Calculated properties

When the Mo_V defect in TaV2Ge6 (#21) (sublattice concentration 1/8) is calculated with DFT-PBEsol, the substitution energy is 0.18 eV. When NaGaSi (#194) is calculated with DFT-PBEsol, the volume is 22.3 Å³/atom. When a two-dimensional crystal of BaV2F12 (#1) (1 layer thick) is calculated with r2SCAN+D3(BJ), the formation energy is -3.22 eV/atom. We ran r2SCAN+rVV10 on the neutral V_O defect in RbGeO6I (#149) (27-atom supercell, elemental reference states) and found that its formation energy is 1.79 eV. We ran SG4 on Cu4CdHgSn2Te8 (#38) and found that its energy of mixing from Cu2CdSnTe4 and Cu2HgSnTe4 in the I-42m structure is -0.080 meV/atom. We ran DFT-PBEsol on the neutral V_Ti defect (site 3 of 4) in Ti5Nb3C4 (#8) (24-atom supercell, elemental reference states) and found that its formation energy is 4.54 eV. When the neutral As_Sb defect (site 2 of 3) in Al5As2Sb3 (#160) (40-atom supercell, elemental reference states) is calculated with vdW-DF3-opt1 (remark: doubtful: it includes the strain energy of another functional's geometry), the formation energy is -0.67 eV. We ran DFT-PBEsol on the Pt_Fe defect (site 2 of 3) in Fe7Ni (#123) (sublattice concentration 1/28) (remark: doubtful) and found that its lattice constant a is 4.918 Å, its lattice constant c is 3.469 Å, its mean distance from the doped site to its 12 nearest neighbours is 2.520 Å and its change in volume per atom is 2.094 %. When Ti2V3Al (#38) is calculated with DFT-PBEsol, the formation energy is -0.09 eV/atom. We ran WC on a neutral S vacancy in AuAlS2 (R-3m) (64-atom cell, from the pure elements) (remark: doubtful: it includes the strain energy of another functional's geometry) and found that its formation energy is 2.09 eV. We ran optB88-vdW on the (100) surface plane of strontium trisulfide (SrS3) (#41) (d_slab = 16.9 Å) and found that its surface energy is 0.49 J/m2. When the (001) surface plane of Ti2TaW2Mo4 (#12) (d_slab = 13.4 Å) is calculated with DFT-r2SCAN, the density of states within about 0.2 eV of the Fermi level is 0.856 states/eV per atom.